Simulation summary

Calculations on the gas-phase reaction Hf(CH3)2Cp2 + B(OH)(OSiH3)2 → Hf(OB(OSiH3)2)(CH3)Cp2 + CH4 (second reactant: a molecular model of boron's hydroxyl; surface modeled: silica) with ωB97M-V//ωB97X-D3(BJ) yield a quantum tunnelling correction factor at 100 °C from the Eckart model for the highest transition state of 1.3, a quantum tunnelling correction factor at 200 °C from the Eckart model for the highest transition state of 1.2, a quantum tunnelling correction factor at 300 °C from the Eckart model for the highest transition state of 1.1 and a quantum tunnelling correction factor at 400 °C from the Eckart model for the highest transition state of 1.1.
With ωB97M-V//ωB97X-D3(BJ), we obtain for the gas-phase protolysis TiCl4 + HN(CH3)2 → Ti(N(CH3)2)Cl3 + HCl a quantum tunnelling correction factor at 100 °C from the Eckart model for the highest transition state of 1.2, a quantum tunnelling correction factor at 200 °C from the Eckart model for the highest transition state of 1.1, a quantum tunnelling correction factor at 300 °C from the Eckart model for the highest transition state of 1.1 and a quantum tunnelling correction factor at 400 °C from the Eckart model for the highest transition state of 1.1.
With ωB97M-V//ωB97X-D3(BJ), we obtain for TiI4 + BCl3 → TiClI3 + BCl2I (gas-phase ligand exchange) a quantum tunnelling correction factor at 100 °C from the Eckart model for the highest transition state of 1, a quantum tunnelling correction factor at 200 °C from the Eckart model for the highest transition state of 1, a quantum tunnelling correction factor at 300 °C from the Eckart model for the highest transition state of 1 and a quantum tunnelling correction factor at 400 °C from the Eckart model for the highest transition state of 1.
With ωB97M-V//ωB97X-D3(BJ), we obtain for the gas-phase reaction Al(CH3CH(CH3)O)(CH3)2 + Si(OH)2(OSiH3)2 → Al(OSi(OH)(OSiH3)2)(CH3CH(CH3)O)(CH3) + CH4 (second reactant: a molecular model of a geminal silanol; surface modeled: silica) a quantum tunnelling correction factor at 100 °C from the Eckart model for the highest transition state of 1, a quantum tunnelling correction factor at 200 °C from the Eckart model for the highest transition state of 1, a quantum tunnelling correction factor at 300 °C from the Eckart model for the highest transition state of 1 and a quantum tunnelling correction factor at 400 °C from the Eckart model for the highest transition state of 1.
With ωB97M-V//ωB97X-D3(BJ), we obtain for the gas-phase silylation Si(CH3)4 + SiH4 → CH3Si(CH3)2SiH3 + CH4 a quantum tunnelling correction factor at 100 °C from the Eckart model for the highest transition state of 2.3, a quantum tunnelling correction factor at 200 °C from the Eckart model for the highest transition state of 1.6, a quantum tunnelling correction factor at 300 °C from the Eckart model for the highest transition state of 1.4 and a quantum tunnelling correction factor at 400 °C from the Eckart model for the highest transition state of 1.3.
With ωB97M-V//ωB97X-D3(BJ), we obtain for TiI4 + SiH2Cl2 → TiHI3 + SiHCl2I (gas-phase ligand exchange) a quantum tunnelling correction factor at 100 °C from the Eckart model for the highest transition state of 1, a quantum tunnelling correction factor at 200 °C from the Eckart model for the highest transition state of 1, a quantum tunnelling correction factor at 300 °C from the Eckart model for the highest transition state of 1 and a quantum tunnelling correction factor at 400 °C from the Eckart model for the highest transition state of 1.
With ωB97M-V//ωB97X-D3(BJ), we obtain for the gas-phase insertion TiCpCl3 + SiCl2 → Ti(SiCl3)CpCl2 a quantum tunnelling correction factor at 100 °C from the Eckart model for the highest transition state of 1, a quantum tunnelling correction factor at 200 °C from the Eckart model for the highest transition state of 1, a quantum tunnelling correction factor at 300 °C from the Eckart model for the highest transition state of 1 and a quantum tunnelling correction factor at 400 °C from the Eckart model for the highest transition state of 1.
With ωB97M-V//ωB97X-D3(BJ), we obtain for the silylation channel of the gas-phase MoOCl3 + Si2H6 reaction leading to MoO(SiH3)Cl2 + SiH3Cl a quantum tunnelling correction factor at 100 °C from the Eckart model for the highest transition state of 1, a quantum tunnelling correction factor at 200 °C from the Eckart model for the highest transition state of 1, a quantum tunnelling correction factor at 300 °C from the Eckart model for the highest transition state of 1 and a quantum tunnelling correction factor at 400 °C from the Eckart model for the highest transition state of 1.
With ωB97M-V//ωB97X-D3(BJ), we obtain for the gas-phase protolysis Ni(CH2CHCH2)Cp + CH3OH → Ni(CH2CHCH2)(CH3O) + CpH a quantum tunnelling correction factor at 100 °C from the Eckart model for the highest transition state of 1, a quantum tunnelling correction factor at 200 °C from the Eckart model for the highest transition state of 1, a quantum tunnelling correction factor at 300 °C from the Eckart model for the highest transition state of 1 and a quantum tunnelling correction factor at 400 °C from the Eckart model for the highest transition state of 1.
With ωB97M-V//ωB97X-D3(BJ), we obtain for the gas-phase reaction CoCp(CO)2 + SiCl(OSiH3)3 → CoCl(CO)2 + Si(OSiH3)3(cyclo[CHCHCHCHCH]) (second reactant: a molecular model of a chloride; surface modeled: silica) an Eckart transmission coefficient κ at 100 °C (highest TS, triplet pathway) of 1, an Eckart transmission coefficient κ at 200 °C (highest TS, triplet pathway) of 1, an Eckart transmission coefficient κ at 300 °C (highest TS, triplet pathway) of 1 and an Eckart transmission coefficient κ at 400 °C (highest TS, triplet pathway) of 1.
With ωB97M-V//ωB97X-D3(BJ), we obtain for the gas-phase ligand exchange Ir(CH2CHCH2)(CO)3 + Si2H6 → IrH(CO)3 + CH2CHCH2SiH2SiH3 a quantum tunnelling correction factor at 100 °C from the Eckart model for the highest transition state of 1.1, a quantum tunnelling correction factor at 200 °C from the Eckart model for the highest transition state of 1, a quantum tunnelling correction factor at 300 °C from the Eckart model for the highest transition state of 1 and a quantum tunnelling correction factor at 400 °C from the Eckart model for the highest transition state of 1.
Calculations on the gas-phase reaction Ru(C6H6) + Si(OH)(NH2)3 → RuH(OSi(NH2)3)(C6H6) (second reactant: a molecular model of a silanol on nitride; surface modeled: silicon nitride) with ωB97M-V//ωB97X-D3(BJ) (ωB97X-V for some structures) (remark: another of the model's groups binds in the highest saddle, which may lie too low) yield an Eckart tunnelling correction κ at 100 °C for the highest transition state in the singlet channel of 1, an Eckart tunnelling correction κ at 200 °C for the highest transition state in the singlet channel of 1, an Eckart tunnelling correction κ at 300 °C for the highest transition state in the singlet channel of 1 and an Eckart tunnelling correction κ at 400 °C for the highest transition state in the singlet channel of 1.
With ωB97M-V//ωB97X-D3(BJ), we obtain for the gas-phase reaction Ru(chd)(CO)2 + C6H5OH → RuH(OC6H5)(chd)(CO)2 (second reactant: a molecular model of a phenolic hydroxyl; surface modeled: an oxidised carbon mask, or a resist; chd: 1,3-cyclohexadiene) a quantum tunnelling correction factor at 100 °C from the Eckart model for the highest transition state of 2.6, a quantum tunnelling correction factor at 200 °C from the Eckart model for the highest transition state of 1.8, a quantum tunnelling correction factor at 300 °C from the Eckart model for the highest transition state of 1.5 and a quantum tunnelling correction factor at 400 °C from the Eckart model for the highest transition state of 1.3.
Calculations on the gas-phase reaction Ir(Me-amd)(CO)2 + HCl → IrH(Me-amd)Cl(CO)2 (Me-amd: N,N'-dimethylacetamidinate) with ωB97M-V//ωB97X-D3(BJ) yield a quantum tunnelling correction factor at 100 °C from the Eckart model for the highest transition state of 1.2, a quantum tunnelling correction factor at 200 °C from the Eckart model for the highest transition state of 1.1, a quantum tunnelling correction factor at 300 °C from the Eckart model for the highest transition state of 1.1 and a quantum tunnelling correction factor at 400 °C from the Eckart model for the highest transition state of 1.1.
Calculations on the silylation channel of the gas-phase WOCl4 + SiH2Cl2 reaction leading to WO(SiHCl2)Cl3 + HCl with ωB97M-V//ωB97X-D3(BJ) (ωB97X-V for some structures) yield a quantum tunnelling correction factor at 100 °C from the Eckart model for the highest transition state of 1.9, a quantum tunnelling correction factor at 200 °C from the Eckart model for the highest transition state of 1.5, a quantum tunnelling correction factor at 300 °C from the Eckart model for the highest transition state of 1.3 and a quantum tunnelling correction factor at 400 °C from the Eckart model for the highest transition state of 1.2.
Calculations on the gas-phase abstraction Ru(dmbd)(CO)3 + H → Ru(CH3C(CH2)C(CH2)CH2)(CO)3 + H2 (dmbd: 2,3-dimethylbutadiene) with ωB97M-V//ωB97X-D3(BJ) yield a quantum tunnelling correction factor at 100 °C from the Eckart model for the highest transition state of 4.4, a quantum tunnelling correction factor at 200 °C from the Eckart model for the highest transition state of 2.4, a quantum tunnelling correction factor at 300 °C from the Eckart model for the highest transition state of 1.8 and a quantum tunnelling correction factor at 400 °C from the Eckart model for the highest transition state of 1.5.
With ωB97M-V//ωB97X-D3(BJ), we obtain for the gas-phase oxidative addition Ru(CO)3 + CH3OH → RuH(CH3O)(CO)3 a quantum tunnelling correction factor at 100 °C from the Eckart model for the highest transition state of 1, a quantum tunnelling correction factor at 200 °C from the Eckart model for the highest transition state of 1, a quantum tunnelling correction factor at 300 °C from the Eckart model for the highest transition state of 1 and a quantum tunnelling correction factor at 400 °C from the Eckart model for the highest transition state of 1.
Calculations on the gas-phase reaction Ru(chd)(CO)2 + SiH3NHSiH3 → RuH(N(SiH3)2)(chd)(CO)2 (second reactant: a molecular model of an imide bridge; surface modeled: silicon nitride; chd: 1,3-cyclohexadiene) with ωB97M-V//ωB97X-D3(BJ) yield a quantum tunnelling correction factor at 100 °C from the Eckart model for the highest transition state of 2.2, a quantum tunnelling correction factor at 200 °C from the Eckart model for the highest transition state of 1.6, a quantum tunnelling correction factor at 300 °C from the Eckart model for the highest transition state of 1.4 and a quantum tunnelling correction factor at 400 °C from the Eckart model for the highest transition state of 1.3.
With ωB97M-V//ωB97X-D3(BJ), we obtain for the gas-phase reaction Hf(MeCp)2(CH3)2 + Si(OH)2(OSiH3)2 → Hf(OSi(OH)(OSiH3)2)(MeCp)(CH3)2 + MeCpH (second reactant: a molecular model of a geminal silanol; surface modeled: silica; MeCpH: 1-methylcyclopentadiene) a quantum tunnelling correction factor at 100 °C from the Eckart model for the highest transition state of 2.7, a quantum tunnelling correction factor at 200 °C from the Eckart model for the highest transition state of 1.8, a quantum tunnelling correction factor at 300 °C from the Eckart model for the highest transition state of 1.5 and a quantum tunnelling correction factor at 400 °C from the Eckart model for the highest transition state of 1.3.
With ωB97M-V//ωB97X-D3(BJ), we obtain for the gas-phase reaction RuCp2 + C6H5OH → Ru(OC6H5)Cp + CpH (second reactant: a molecular model of a phenolic hydroxyl; surface modeled: an oxidised carbon mask, or a resist) a quantum tunnelling correction factor at 100 °C from the Eckart model for the highest transition state of 1, a quantum tunnelling correction factor at 200 °C from the Eckart model for the highest transition state of 1, a quantum tunnelling correction factor at 300 °C from the Eckart model for the highest transition state of 1 and a quantum tunnelling correction factor at 400 °C from the Eckart model for the highest transition state of 1.
Calculations on the gas-phase protolysis Rh(CH2CHCHCH2)Cp + HCOOH → Rh(CH2CHCHCH2)(HCOO) + CpH with ωB97M-V//ωB97X-D3(BJ) yield a quantum tunnelling correction factor at 100 °C from the Eckart model for the highest transition state of 3.6, a quantum tunnelling correction factor at 200 °C from the Eckart model for the highest transition state of 2.2, a quantum tunnelling correction factor at 300 °C from the Eckart model for the highest transition state of 1.7 and a quantum tunnelling correction factor at 400 °C from the Eckart model for the highest transition state of 1.5.
With ωB97M-V//ωB97X-D3(BJ), we obtain for the gas-phase reaction HCl + cyclo[OSiH2OSiH2OSiH2OSiH2] → HOSiH2OSiH2OSiH2OSiH2Cl (second reactant: a molecular model of a siloxane ring of four Si; surface modeled: silica) a quantum tunnelling correction factor at 100 °C from the Eckart model for the highest transition state of 1, a quantum tunnelling correction factor at 200 °C from the Eckart model for the highest transition state of 1, a quantum tunnelling correction factor at 300 °C from the Eckart model for the highest transition state of 1 and a quantum tunnelling correction factor at 400 °C from the Eckart model for the highest transition state of 1.
Calculations on MoF6 + Al(CH3)2Cl → MoClF5 + Al(CH3)2F (gas-phase ligand exchange) with ωB97M-V//ωB97X-D3(BJ) yield a quantum tunnelling correction factor at 100 °C from the Eckart model for the highest transition state of 1, a quantum tunnelling correction factor at 200 °C from the Eckart model for the highest transition state of 1, a quantum tunnelling correction factor at 300 °C from the Eckart model for the highest transition state of 1 and a quantum tunnelling correction factor at 400 °C from the Eckart model for the highest transition state of 1.
Calculations on the gas-phase protolysis CoCp(CO)2 + HI → CoI(CO)2 + CpH with ωB97M-V//ωB97X-D3(BJ) yield an Eckart transmission coefficient κ at 100 °C (highest TS, triplet pathway) of 1, an Eckart transmission coefficient κ at 200 °C (highest TS, triplet pathway) of 1, an Eckart transmission coefficient κ at 300 °C (highest TS, triplet pathway) of 1 and an Eckart transmission coefficient κ at 400 °C (highest TS, triplet pathway) of 1.